Simulation summary

Task: estimate the HSE06 hybrid DFT result for the tetragonal CdCu2SiSe4 (103) surface (No. 121) (terminated by Se over Si, from the bulk band edges).
Answer: ionization potential (IP) 5.74 eV

Task: estimate the r2SCAN meta-GGA result for the orthorhombic VMg2BiO6 (110) surface (No. 63) (terminated by MgO over 2 O, from the bulk band edges).
Answer: ionization potential (IP) 6.55 eV

Q: What does HSE06 hybrid DFT give for the trigonal Ba3TeS2 (10-10) surface (No. 164) (terminated by a half layer of BaTe over BaS, from the bulk band edges)?
A: The ionization potential (IP) is 4.68 eV.

Q: What does HSE06 hybrid DFT give for the triclinic MnFeB2O6 (011) surface (No. 2) (terminated by 2 O over MnFeB2O2, from the bulk band edges)?
A: The ionization potential (IP) is 7.92 eV.

Task: estimate the HSE06 hybrid DFT result for the sulvanite-type NbCu3Te4 (100) surface (terminated by a half layer of Cu over 2 Te, from the bulk band edges).
Answer: ionization potential (IP) 4.77 eV

Task: estimate the HSE06 hybrid DFT result for the (101) surface of CaFe2O4 (Pnma) (ending in O (out of FeO) over O, Fe (out of FeO) and Ca, from the bulk band edges).
Answer: ionization potential (IP) 7.26 eV

Task: estimate the HSE06 hybrid DFT result for the hexagonal GaCoDy3Se7 (10-10) surface (No. 173) (terminated by a half layer of Co over Se, Se, Se, Dy, Dy, Se, GaSe, Dy, Se, Se, Se, Se, Dy, GaSe, Se, Dy, Dy, Se, Se, Se and 2 Co, from the bulk band edges) (remark: 4f levels left out).
Answer: ionization potential (IP) 6.03 eV

Q: What does r2SCAN+U give for the tetragonal VTaO4 (110) surface (No. 109) (terminated by 2 O over TaV, from the bulk band edges)?
A: The ionization potential (IP) is 6.38 eV.

Q: What does r2SCAN meta-GGA give for the (001) surface of Cu4Ga3AlSe8 (P1) (ending in Cu over Se, Cu, Se, Ga, Se, Ga, Se, Cu, Se, Cu, Se and Al, from the bulk band edges)?
A: The ionization potential (IP) is 5.04 eV.

Q: What does HSE06 hybrid DFT give for the (30-1) surface of HgCdTe2 (Cm) (ending in half a plane of HgCdTe2 over HgCdTe2, from the bulk band edges)?
A: The ionization potential (IP) is 5.59 eV.

Task: estimate the HSE06 hybrid DFT result for the (010) surface of CaTiO3 (Cmcm) (ending in O over Ti2O2, from the bulk band edges).
Answer: ionization potential (IP) 7.36 eV

Task: estimate the r2SCAN meta-GGA result for the scheelite-type hafnium silicate (101) surface (terminated by O over Si, O, O and HfO, from the bulk band edges).
Answer: ionization potential (IP) 8.46 eV

Task: estimate the r2SCAN+rVV10 result for the monoclinic ordered Hg0.5Cd0.5Se (11-3) surface (No. 8) (terminated by HgCdSe2 over HgCdSe2, from the bulk band edges).
Answer: ionization potential (IP) 5.71 eV

Task: estimate the r2SCAN+rVV10 result for the (0001) surface of WSeS (P-3m1) (ending in S over W, from the bulk band edges).
Answer: ionization potential (IP) 5.40 eV

Q: What does r2SCAN meta-GGA give for the (001) surface of La2O2(O2) (C2/m) (ending in O over La, from the bulk band edges)?
A: The ionization potential (IP) is 5.30 eV.

Q: What does r2SCAN meta-GGA give for the β-cadmium diphosphide (101) surface (No. 96) (terminated by Cd (out of CdP) over P (out of CdP) and P, from the bulk band edges)?
A: The ionization potential (IP) is 5.11 eV.

Q: What does r2SCAN meta-GGA give for the triclinic Li2Rb2GeO4 (010) surface (No. 2) (terminated by O over Rb, from the bulk band edges)?
A: The ionization potential (IP) is 3.95 eV.

Task: estimate the HSE06 hybrid DFT result for the monoclinic Ni6Ba8N7 (010) surface (No. 15) (terminated by 2 Ba over 2 N, from the bulk band edges).
Answer: ionization potential (IP) 2.74 eV

Q: What does r2SCAN+U give for the (001) surface of TiVO4 (C2/m) (ending in O over O and Ti, from the bulk band edges)?
A: The ionization potential (IP) is 5.84 eV.

Task: estimate the HSE06 hybrid DFT result for the monoclinic ZnCu2SiTeSe3 (11-1) surface (No. 8) (terminated by a half layer of Zn over Se, from the bulk band edges).
Answer: ionization potential (IP) 5.51 eV

Task: estimate the HSE06 hybrid DFT result for the (001) surface of Ag3CuIn4Te8 (P-4) (ending in half a plane of Te over AgIn, 2 Te and CuIn, from the bulk band edges).
Answer: ionization potential (IP) 4.83 eV

Task: estimate the r2SCAN+U result for the (001) surface of Ba3Ce2(CO3)5F2 (C2/m) (ending in F over Ba, from the bulk band edges).
Answer: ionization potential (IP) 3.33 eV

Q: What does r2SCAN meta-GGA give for the orthorhombic CuYO3 (010) surface (No. 62) (terminated by a half layer of Cu over O, from the bulk band edges)?
A: The ionization potential (IP) is 7.32 eV.

Q: What does r2SCAN meta-GGA give for the monoclinic Ir2Y5O12 (001) surface (No. 12) (terminated by a half layer of Ir over 2 O, from the bulk band edges)?
A: The ionization potential (IP) is 5.84 eV.

Task: estimate the r2SCAN meta-GGA result for the α-zinc metaphosphate (010) surface (terminated by 2 O over Zn, from the bulk band edges).
Answer: ionization potential (IP) 10.16 eV

Q: What does HSE06 hybrid DFT give for the monoclinic K4B10O19H4 (100) surface (No. 15) (terminated by H over a half layer of O, B, K, a half layer of O, O and O, from the bulk band edges)?
A: The ionization potential (IP) is 6.48 eV.

Task: estimate the r2SCAN meta-GGA result for the trigonal Ca3SeS2 (10-12) surface (No. 164) (terminated by Ca3SeS2 over Ca3SeS2, from the bulk band edges).
Answer: ionization potential (IP) 4.89 eV

Q: What does HSE06 hybrid DFT give for the (101) surface of Hf2Pd2InBi (I-42d) (ending in HfBi over Pd and HfIn, from the bulk band edges)?
A: The ionization potential (IP) is 4.12 eV.

Task: estimate the r2SCAN meta-GGA result for the (01-1) surface of La8Cu3O16 (P1) (ending in O over La and O, from the bulk band edges).
Answer: ionization potential (IP) 3.97 eV

Q: What does r2SCAN meta-GGA give for the orthorhombic YVO8Se2 (110) surface (No. 39) (terminated by O over O and O, from the bulk band edges)?
A: The ionization potential (IP) is 7.04 eV.

Q: What does HSE06 hybrid DFT give for the (101) surface of La2Mn2O3Se2 (I4/mmm) (ending in MnO over La, from the bulk band edges)?
A: The ionization potential (IP) is 3.76 eV.

Q: What does r2SCAN meta-GGA give for the cubic IrMnTiGe (111) surface (No. 216) (terminated by Mn over Ge, from the bulk band edges)?
A: The ionization potential (IP) is 3.32 eV.